Computed values

Rh₄Pt₄Sn (I4/mmm) / r²SCAN / Im ε_inter at ħω = 3 eV: 13 / Im ε_inter at ħω = 5 eV: 5.7
Mg4TaNb3N8 (R-3m) / r²SCAN / Im ε_inter at ħω = 3 eV: 7.6 / Im ε_inter at ħω = 5 eV: 3.5
Eu₂GaO₃F (P4/nmm) / r²SCAN / Im ε_inter at ħω = 3 eV: 1.2 / Im ε_inter at ħω = 5 eV: 1.2
ScZn₂Si (P4/mmm) / r²SCAN / Im ε_inter at ħω = 0.5 eV: 18 / Im ε_inter at ħω = 0.75 eV: 18 / Im ε_inter at ħω = 1 eV: 18 / Im ε_inter at ħω = 1.25 eV: 18 / Im ε_inter at ħω = 1.5 eV: 22 / Im ε_inter at ħω = 2 eV: 32
Y₅GaS₄ (I4/m) / r²SCAN / Im ε_inter at ħω = 0.5 eV: 27 / Im ε_inter at ħω = 0.75 eV: 18 / Im ε_inter at ħω = 1 eV: 10 / Im ε_inter at ħω = 1.25 eV: 9.9 / Im ε_inter at ħω = 1.5 eV: 12 / Im ε_inter at ħω = 2 eV: 8.7
Ag5ZnAl2 (Pbam) / r²SCAN / Im ε_inter at ħω = 3 eV: 8.8 / Im ε_inter at ħω = 5 eV: 3.1
HfGe (P6₃/mmc) / r²SCAN / Im ε_inter at ħω = 0.5 eV: 44 / Im ε_inter at ħω = 0.75 eV: 41 / Im ε_inter at ħω = 1 eV: 33 / Im ε_inter at ħω = 1.25 eV: 27 / Im ε_inter at ħω = 1.5 eV: 22 / Im ε_inter at ħω = 2 eV: 17
KGaSb (Pmmn) / r2SCAN+rVV10 / Im ε_inter at ħω = 0.5 eV: 0.32 / Im ε_inter at ħω = 0.75 eV: 0.76 / Im ε_inter at ħω = 1 eV: 0.43 / Im ε_inter at ħω = 1.25 eV: 0.76 / Im ε_inter at ħω = 1.5 eV: 2.7 / Im ε_inter at ħω = 2 eV: 14
ZrPdAl (P6̄2m) / r²SCAN / Im ε_inter at ħω = 0.5 eV: 25 / Im ε_inter at ħω = 0.75 eV: 36 / Im ε_inter at ħω = 1 eV: 33 / Im ε_inter at ħω = 1.25 eV: 30 / Im ε_inter at ħω = 1.5 eV: 31 / Im ε_inter at ħω = 2 eV: 28
La2MgPd (P4/mmm) / r²SCAN / Im ε_inter at ħω = 3 eV: 8.7 / Im ε_inter at ħω = 5 eV: 7.1
La₃PS₂ (P3̄m1) / r2SCAN+rVV10 / Im ε_inter at ħω = 0.5 eV: 7.1 / Im ε_inter at ħω = 0.75 eV: 1.8 / Im ε_inter at ħω = 1 eV: 1.0 / Im ε_inter at ħω = 1.25 eV: 0.75 / Im ε_inter at ħω = 1.5 eV: 0.63 / Im ε_inter at ħω = 2 eV: 1.2
CsCl-type HoAu / r²SCAN / Im ε_inter at ħω = 3 eV: 6.7 / Im ε_inter at ħω = 5 eV: 6.8
YGe₂ (Cmmm) / r²SCAN / Im ε_inter at ħω = 3 eV: 12 / Im ε_inter at ħω = 5 eV: 10
La₂Au₃Zn₄Al (P4̄m2) / r²SCAN / Im ε_inter at ħω = 0.5 eV: 86 / Im ε_inter at ħω = 0.75 eV: 52 / Im ε_inter at ħω = 1 eV: 31 / Im ε_inter at ħω = 1.25 eV: 21 / Im ε_inter at ħω = 1.5 eV: 19 / Im ε_inter at ħω = 2 eV: 12
SrPtAuSn₂ (P4/nmm) / r²SCAN / Im ε_inter at ħω = 0.5 eV: 48 / Im ε_inter at ħω = 0.75 eV: 32 / Im ε_inter at ħω = 1 eV: 22 / Im ε_inter at ħω = 1.25 eV: 20 / Im ε_inter at ħω = 1.5 eV: 20 / Im ε_inter at ħω = 2 eV: 16
Fe₃Co₅ (I4mm) / r²SCAN / Im ε_inter at ħω = 0.5 eV: 35 / Im ε_inter at ħω = 0.75 eV: 23 / Im ε_inter at ħω = 1 eV: 18 / Im ε_inter at ħω = 1.25 eV: 14 / Im ε_inter at ħω = 1.5 eV: 16 / Im ε_inter at ħω = 2 eV: 17
Zr₆C₄P (Cmcm) / r²SCAN / Im ε_inter at ħω = 0.5 eV: 44 / Im ε_inter at ħω = 0.75 eV: 36 / Im ε_inter at ħω = 1 eV: 28 / Im ε_inter at ħω = 1.25 eV: 23 / Im ε_inter at ħω = 1.5 eV: 17 / Im ε_inter at ħω = 2 eV: 15
Mg3Pd12Sn (P4/mmm) / r²SCAN / Im ε_inter at ħω = 3 eV: 10 / Im ε_inter at ħω = 5 eV: 4.9
Mg₅Zn₆Al (Immm) / r²SCAN / Im ε_inter at ħω = 0.5 eV: 154 / Im ε_inter at ħω = 0.75 eV: 93 / Im ε_inter at ħω = 1 eV: 77 / Im ε_inter at ħω = 1.25 eV: 39 / Im ε_inter at ħω = 1.5 eV: 24 / Im ε_inter at ħω = 2 eV: 17
Ba₄PtSi₃ (Pmm2) / r²SCAN / Im ε_inter at ħω = 0.5 eV: 24 / Im ε_inter at ħω = 0.75 eV: 22 / Im ε_inter at ħω = 1 eV: 21 / Im ε_inter at ħω = 1.25 eV: 13 / Im ε_inter at ħω = 1.5 eV: 11 / Im ε_inter at ħω = 2 eV: 11
Hf₄VIr₃ (I4/mmm) / r²SCAN / Im ε_inter at ħω = 3 eV: 15 / Im ε_inter at ħω = 5 eV: 12
cubic perovskite BaBiO₃ / r²SCAN / Im ε_inter at ħω = 3 eV: 1.8 / Im ε_inter at ħω = 5 eV: 2.6
La₄AgGa₃ (P4/mmm) / r²SCAN / Im ε_inter at ħω = 3 eV: 10 / Im ε_inter at ħω = 5 eV: 6.7
Nb₃Au₂ (I4/mmm) / r²SCAN / Im ε_inter at ħω = 3 eV: 16 / Im ε_inter at ħω = 5 eV: 8.5
BaAg₄Al₆ (P6̄m2) / r²SCAN / Im ε_inter at ħω = 0.5 eV: 118 / Im ε_inter at ħω = 0.75 eV: 65 / Im ε_inter at ħω = 1 eV: 53 / Im ε_inter at ħω = 1.25 eV: 35 / Im ε_inter at ħω = 1.5 eV: 34 / Im ε_inter at ħω = 2 eV: 21
HfPdGa (P6̄2m) / r²SCAN / Im ε_inter at ħω = 0.5 eV: 5.8 / Im ε_inter at ħω = 0.75 eV: 16 / Im ε_inter at ħω = 1 eV: 33 / Im ε_inter at ħω = 1.25 eV: 28 / Im ε_inter at ħω = 1.5 eV: 26 / Im ε_inter at ħω = 2 eV: 24
Sc₂Pt₄AlSn (Amm2) / r²SCAN / Im ε_inter at ħω = 0.5 eV: 32 / Im ε_inter at ħω = 0.75 eV: 22 / Im ε_inter at ħω = 1 eV: 26 / Im ε_inter at ħω = 1.25 eV: 27 / Im ε_inter at ħω = 1.5 eV: 25 / Im ε_inter at ħω = 2 eV: 21
YRhAs (Pnma) / r²SCAN / Im ε_inter at ħω = 3 eV: 13 / Im ε_inter at ħω = 5 eV: 8.1
Zr₄AlC₂P (P6̄m2) / r²SCAN / Im ε_inter at ħω = 3 eV: 14 / Im ε_inter at ħω = 5 eV: 9.0
Sr₂Au₅Ga₃ (P4̄m2) / r²SCAN / Im ε_inter at ħω = 0.5 eV: 33 / Im ε_inter at ħω = 0.75 eV: 44 / Im ε_inter at ħω = 1 eV: 49 / Im ε_inter at ħω = 1.25 eV: 34 / Im ε_inter at ħω = 1.5 eV: 24 / Im ε_inter at ħω = 2 eV: 16
FeRuRh₂ (I4/mmm) / r²SCAN / Im ε_inter at ħω = 3 eV: 20 / Im ε_inter at ħω = 5 eV: 5.6
La₄Ni₂Ga₅ (P2/m) / r²SCAN / Im ε_inter at ħω = 3 eV: 11 / Im ε_inter at ħω = 5 eV: 6.9